| Compound | System | Method | Remark | Transition-state N–C bond length for the bond being broken [Å] | ν_imag of the transition state (magnitude, slab frozen) [cm^-1] | Bader charge on the adsorbate in the transition state (net) [e] | ZPVE correction to the forward barrier height [eV] |
|---|---|---|---|---|---|---|---|
| reaction CH2C(CH2)NC* → CH2CCH2* + CN* on Ni-terminated δ-Ni2Si(100) (axes b < a < c) precovered with 8.6 SiCl per nm² | cell cross-section 1.05 nm^2 | rev-vdW-DF2 | the layer has a lower arrangement that the search missed; the layer rearranges into a higher form than its reference, and a lower one may exist | 1.84 | 514 | -0.26 | -0.03 |